cubic magnesium peroxide (MgO$_{2}$) [No. 205]; GGA-PBEsol; average volume per atom 9 Å3/atom